Task: estimate the r2SCAN+rVV10 result for a free-standing (100) film of 6 cation layers cut from antipolar orthorhombic (Pbca) HfO2 (indexed on a 10.0 × 5.2 × 5.0 Å cell, with 2 × (O replaced by NH) on each face per 26 Å² cell) (remark: not checked against measurements).
Answer: mean bond length in cation layer 1 (counted from the surface, mean of both faces) 2.094 Å, mean bond length in cation layer 2 (counted from the surface, mean of both faces) 2.137 Å and mean bond length in cation layer 3 (counted from the surface, mean of both faces) 2.134 Å

Q: What does r2SCAN+rVV10 give for an unsupported (011) nanosheet comprising 3 cationic layers of orthorhombic Pca21-ZrO2 (polar along c, both faces bare and identified by their as-cleaved polarity) (remark: not checked against measurements; the film left that phase as it relaxed, and what it became depends on the search)?
A: The mean bond length in cation layer 1 (counted from the polarization's positive face) is 2.061 Å, the mean bond length in cation layer 2 (counted from the polarization's positive face) is 2.114 Å and the mean bond length in cation layer 3 (counted from the polarization's positive face) is 2.064 Å.